Computed values

hexagonal CaIn2P2 (space group P63/mmc), temperature: 600, bands: hse06, carriers: holes, doping: 19 / phonons at Γ and the response to a field (r2SCAN+rVV10) / AMSET input static dielectric constant ε0 16.6 / effective polar-optical-phonon (POP) energy 40 meV
orthorhombic AgZn2InS4 (space group Pmn21), temperature: 900, bands: hse06, carriers: holes, doping: 19 / phonons at Γ and the response to a field (r2SCAN) / AMSET input static dielectric constant ε0 8.9 / effective polar-optical-phonon (POP) energy 38 meV
orthorhombic BiInS3 (space group Pnma), temperature: 600, bands: hse06, carriers: electrons, doping: 19 / phonons at Γ and the response to a field (r2SCAN+rVV10) / AMSET input static dielectric constant ε0 28.1 / effective polar-optical-phonon (POP) energy 27 meV
tetragonal Sc2MoO6 (space group P42/mnm) / phonons at Γ and the response to a field (r2SCAN+U) / AMSET input static dielectric constant ε0 48.8 / effective polar-optical-phonon (POP) energy 79 meV